Simulation summary

When the Sc-Mg-Al compound Sc₆MgAl₅ in Cmmm is calculated with r²SCAN, the interband contribution to ε2 at 0.5 eV is 12, the interband contribution to ε2 at 0.75 eV is 12, the interband contribution to ε2 at 1 eV is 15, the interband contribution to ε2 at 1.25 eV is 23, the interband contribution to ε2 at 1.5 eV is 34 and the interband contribution to ε2 at 2 eV is 29. When the Mg-Zr-Pd compound MgZr₂Pd₂ in P4/mbm is calculated with r²SCAN, the interband contribution to ε2 at 3 eV is 12 and the interband contribution to ε2 at 5 eV is 8.9. When the Ca-Zn-Ga compound Ca₂ZnGa in P4/mmm is calculated with r²SCAN, the interband contribution to ε2 at 3 eV is 6.0 and the interband contribution to ε2 at 5 eV is 4.7. When the Pt-Cu-Sn compound Pt₂CuSn₄ in R-3m is calculated with r²SCAN, the interband contribution to ε2 at 3 eV is 13 and the interband contribution to ε2 at 5 eV is 7.3. We ran r²SCAN on the Zr-Zn compound Zr₅Zn in Cmmm and found that its interband contribution to ε2 at 3 eV is 15 and its interband contribution to ε2 at 5 eV is 6.8. We ran r²SCAN on the Ba-In-Ga-Sn compound Ba₂In₄GaSn₃ in P-4m2 and found that its interband contribution to ε2 at 3 eV is 15 and its interband contribution to ε2 at 5 eV is 4.5. We ran r²SCAN on the Pd-Cu-Sn compound Pd₄CuSn in C2/m and found that its interband contribution to ε2 at 0.5 eV is 48, its interband contribution to ε2 at 0.75 eV is 30, its interband contribution to ε2 at 1 eV is 25, its interband contribution to ε2 at 1.25 eV is 22, its interband contribution to ε2 at 1.5 eV is 19 and its interband contribution to ε2 at 2 eV is 14. When Ho2Rh3Ge5 in Ibam is calculated with r²SCAN, the interband contribution to ε2 at 0.5 eV is 64, the interband contribution to ε2 at 0.75 eV is 35, the interband contribution to ε2 at 1 eV is 25, the interband contribution to ε2 at 1.25 eV is 23, the interband contribution to ε2 at 1.5 eV is 18 and the interband contribution to ε2 at 2 eV is 15. When the rubidium nickel arsenide RbNi₄As₃ in P4/mmm is calculated with r²SCAN, the interband contribution to ε2 at 0.5 eV is 17, the interband contribution to ε2 at 0.75 eV is 11, the interband contribution to ε2 at 1 eV is 14, the interband contribution to ε2 at 1.25 eV is 22, the interband contribution to ε2 at 1.5 eV is 23 and the interband contribution to ε2 at 2 eV is 14. When nickel hydride in Fm-3m is calculated with r²SCAN, the interband contribution to ε2 at 3 eV is 6.7 and the interband contribution to ε2 at 5 eV is 5.0. When ErTi2Ga4 in I4/mmm is calculated with r²SCAN, the interband contribution to ε2 at 3 eV is 13 and the interband contribution to ε2 at 5 eV is 13. We ran r²SCAN on Ag₅PSe₆ in C2/m and found that its interband contribution to ε2 at 0.5 eV is 97, its interband contribution to ε2 at 0.75 eV is 46, its interband contribution to ε2 at 1 eV is 23, its interband contribution to ε2 at 1.25 eV is 14, its interband contribution to ε2 at 1.5 eV is 10 and its interband contribution to ε2 at 2 eV is 5.4. When the W-Rh-Zn compound W₂Rh₉Zn in P4/mmm is calculated with r²SCAN, the interband contribution to ε2 at 0.5 eV is 54, the interband contribution to ε2 at 0.75 eV is 49, the interband contribution to ε2 at 1 eV is 62, the interband contribution to ε2 at 1.25 eV is 62, the interband contribution to ε2 at 1.5 eV is 53 and the interband contribution to ε2 at 2 eV is 46. We ran r²SCAN on the Zr-Sn compound ZrSn in Pnma and found that its interband contribution to ε2 at 0.5 eV is 67, its interband contribution to ε2 at 0.75 eV is 46, its interband contribution to ε2 at 1 eV is 33, its interband contribution to ε2 at 1.25 eV is 27, its interband contribution to ε2 at 1.5 eV is 22 and its interband contribution to ε2 at 2 eV is 17. We ran r2SCAN+rVV10 on La6Co2Rh in P-31m and found that its interband contribution to ε2 at 0.5 eV is 42, its interband contribution to ε2 at 0.75 eV is 33, its interband contribution to ε2 at 1 eV is 38, its interband contribution to ε2 at 1.25 eV is 35, its interband contribution to ε2 at 1.5 eV is 25 and its interband contribution to ε2 at 2 eV is 16. We ran r²SCAN on the vanadium cobalt arsenide V₆CoAs in Pm-3 and found that its interband contribution to ε2 at 0.5 eV is 96, its interband contribution to ε2 at 0.75 eV is 60, its interband contribution to ε2 at 1 eV is 56, its interband contribution to ε2 at 1.25 eV is 64, its interband contribution to ε2 at 1.5 eV is 55 and its interband contribution to ε2 at 2 eV is 31.